LAK on r²SCAN geometries run on amorphous In₂O₃, O atom (bonded to 3 In; to 4 In without the defect; 1.66 Å from the defect) at an O vacancy (charge +2; the missing O was bonded to 3 In; nearest metals In at 2.3 Å, In at 2.4 Å, In at 3.3 Å, In at 3.4 Å and In at 4.0 Å) (remark: such values missed their lab check; a learned potential made the glass; includes a lasting rearrangement of the glass) finished: nuclear quadrupole coupling constant C_Q of ¹⁷O = 4.43 MHz